Calculated properties

| crystal | space group | case | theory | smallest direct quasiparticle gap from G0W0 on top of HSE06, including SOC [eV] | excess of the smallest direct quasiparticle bandgap over the fundamental one in one-shot GW from HSE06, with spin–orbit interaction [eV] |
|---|---|---|---|---|---|
| perovskite LaScO3 | - | start: HSE06 | G₀W₀@HSE06 (with r²SCAN's spin-orbit coupling added) | 7.12 | 0.00 |
| La2Hf2O7 | Cmc2_1 | start: HSE06 | G₀W₀@HSE06 (with r²SCAN's spin-orbit coupling added) | 6.69 | 0.00 |
| C18S2F10 | P-1 | start: HSE06 | G₀W₀@HSE06 | 4.28 | 0.00 |
| calcite-type ScBO3 | - | start: HSE06 | G₀W₀@HSE06 | 8.16 | 0.00 |